Calculated properties

Calculations on PbIn₂CaCl₆ (space group R3) with DFT (r2SCAN) yield a formation enthalpy of -1.6 eV atom⁻¹.
Calculations on FeSb2 (space group I4/mcm) with MACE-MPA-0 (machine-learned potential) yield a formation enthalpy of 0.2 eV atom⁻¹. Measurements on FeSb2 (Pnnm) find a formation enthalpy of -15.1 kJ/mol (298 K).
With vdW-DF-cx, we obtain for Rh₂TaMg (space group I4/mmm) a formation enthalpy of -0.5 eV atom⁻¹.
With r²SCAN+D4, we obtain for Al3InO4Cl4 (space group Fmm2) (remark: doubtful: it includes the strain energy of another functional's geometry) a formation enthalpy of -2.4 eV atom⁻¹.
With SCAN+rVV10, we obtain for InIr₂Y₂ (space group Immm) a formation enthalpy of -0.9 eV atom⁻¹.
Calculations on In5AlAs3Bi3 (space group P3m1) with DFT-LDA yield a formation enthalpy of -0.1 eV atom⁻¹.
With PET-OMAD-S (machine-learned potential), we obtain for Ag2Al2Se3Te (space group C2) a formation enthalpy of -0.5 eV atom⁻¹.
Calculations on AlGa₂B₃N₂P₄ (space group Cm) with DFT (PBEsol) yield a formation enthalpy of -0.3 eV atom⁻¹.
Calculations on Al₃InBAs₅ (space group R3m) with DFT (PBEsol) yield a formation enthalpy of -0.1 eV atom⁻¹.
With MS1, we obtain for In₅CoLa (space group P4/mmm) a formation enthalpy of -0.3 eV atom⁻¹.
With PET-MAD-S 1.6 (machine-learned potential), we obtain for CdPbSnSe3 (space group P3m1) a formation enthalpy of -0.6 eV atom⁻¹.
With optB88-vdW, we obtain for Sr2InSbO6 (space group C2/m) a formation enthalpy of -2.5 eV atom⁻¹.